Simulation summary

At the DFT-r2SCAN level, the 17 O atoms (those within 4 Å of the defect) at an O vacancy holding two H (charge 0; as two H on metals; the missing O was bonded to 2 In and 2 Zn; nearest metals In at 1.9 Å, In at 2.2 Å, Zn at 2.3 Å, Zn at 2.3 Å and Ga at 3.4 Å) in amorphous InGaZnO4 of low density (5.24 g/cm³) (remark: not checked against measurements; a learned potential made the glass) shows an average initial-state O 1s BE shift vs. the same atoms in the defect-free cell of 0.04 eV. According to DFT-r2SCAN, the 12 O atoms (those within 4 Å of the defect) at an O vacancy (charge 0; the missing O was bonded to 4 In; nearest metals In at 1.6 Å, In at 2.0 Å, In at 2.2 Å, In at 2.6 Å and Ga at 3.7 Å) in amorphous In-Ga-Zn oxide (In:Ga:Zn = 4:1:1) (remark: not checked against measurements; a learned potential made the glass; it may ionize in a larger cell) has an average initial-state O 1s BE shift vs. the same atoms in the defect-free cell of 0.21 eV. According to DFT-r2SCAN, the 13 O atoms (those within 4 Å of the defect) at interstitial H (charge -1; as H on metal; nearest metals Zn at 1.6 Å, Ga at 2.2 Å, Zn at 2.7 Å, Ga at 2.9 Å and In at 3.0 Å) in amorphous mixed oxide of indium, gallium and zinc in the atomic proportions 1:3:2 (remark: not checked against measurements; a learned potential made the glass; usually not the lowest form at this charge; without the cell's charged background, about 0.2 eV higher per unit of positive charge) has an average initial-state O 1s BE shift vs. the same atoms in the defect-free cell of -0.02 eV. According to DFT-r2SCAN, the 9 non-hydroxyl O atoms (those within 4 Å of the defect) at interstitial H (charge -1; as a hydroxyl; nearest metals Ga at 2.3 Å, In at 2.5 Å, In at 2.7 Å, In at 2.7 Å and In at 2.9 Å) in amorphous In-Ga mixed oxide with a molar In-to-Ga ratio of 1:1 (remark: not checked against measurements; a learned potential made the glass; metals trap two of the electrons, and in HSE06 such forms are almost never as stable as charge +1; without the cell's charged background, about 0.2 eV higher per unit of positive charge) has an average initial-state O 1s BE shift vs. the same atoms in the defect-free cell of -0.07 eV. According to PBEsol on HSE06 geometries, the model's 7 O atoms bonded to two Ga and one In in the amorphous InGaZnO4 in a stack of amorphous SiO$_2$ film on amorphous InGaZnO$_4$ (remark: atoms' shifts narrowly missed their lab check; one small model of the interface) has an average O 1s binding-energy shift in the initial-state approximation, referenced to the mean of the oxygen atoms inside the amorphous InGaZnO$_4$ of -0.03 eV, a lower end of the range of initial-state O 1s binding energy shifts from the average line inside the amorphous InGaZnO$_4$ of -0.42 eV and a max initial-state ΔE$_B$(O 1s) relative to the average E$_B$ inside the amorphous InGaZnO$_4$ of 0.39 eV.